At the r2SCAN+D3(BJ) level, a 2D sheet of AuHO$_{2}$ (remark: doubtful) shows an ionization energy of 6.62 eV.

At the DFT-LDA level, a 2D sheet of ordered GeS$_{0.5}$Se$_{0.5}$ (uniaxial strain of +0.5% in the sheet plane, transverse to the shortest primitive vector) shows an ionization energy of 4.47 eV.

At the r²SCAN level, a sheet of InI shows an ionization energy of 4.84 eV.

At the r²SCAN level, a sheet of HfSe2 (on the lattice of TiSe2) shows an ionization energy of 5.25 eV.

At the SCAN level, a sheet of InGaSSe (remark: doubtful) shows an ionization energy of 6.08 eV.

At the PBE+D3 level, a sheet of BaSn3O4 (remark: doubtful) shows an ionization energy of 4.85 eV.

According to GGA-PBE, a 2D sheet of Bi$_{2}$BrICl$_{4}$ (biaxial strain ε$_{∥}$ = +1%) (remark: doubtful) has an ionization energy of 7.27 eV.

At the GGA-PBE level, a 2D sheet of SnTiHf$_{2}$S$_{8}$ (uniaxial strain of +1.5% in the sheet plane, transverse to the shortest primitive vector) shows an ionization energy of 6.35 eV.

According to PBE0@PBE, a 2D sheet of GeBi$_{2}$Te$_{4}$ has an ionization energy of 5.61 eV.

At the r²SCAN level, a 2D sheet of Bi$_{3}$Tl$_{2}$Pt$_{4}$Br$_{3}$ (same cell size and shape as Pt$_{4}$Tl$_{2}$Bi$_{3}$I$_{3}$) (remark: doubtful) shows an ionization energy of 5.16 eV.

At the GGA-PBE level, a 2D sheet of MoW$_{2}$S$_{6}$ (biaxial strain ε$_{∥}$ = +1%) shows an ionization energy of 5.74 eV.

According to HSE03, a sheet of BaBi2Te4 (on the lattice of PbBi2Te4) has an ionization energy of 5.90 eV.